DFT results

formula & space group & functional & modulus of rigidity (G) [GPa] & elastic modulus [GPa] \\
\hline
LaPtSn2 & Immm, No. 71 & r²SCAN+rVV10 & 44 & 115 \\
Ti6GaSi & P-6m2 & r²SCAN & 39 & 106 \\
Ti3Mo2Ge3 & P6_3/mcm, No. 193 & r²SCAN & 70 & 185 \\
RbGa7 & R-3m, No. 166 & r²SCAN & 22 & 58 \\
In6IrO12 & R-3 & r²SCAN+rVV10 & 64 & 171 \\
CsCl-type ScAg & - & r²SCAN & 34 & 91 \\
perovskite-type SmRh3B & - & r²SCAN & 87 & 227 \\
HfSiSe & P4/nmm, No. 129 & r²SCAN & 45 & 105 \\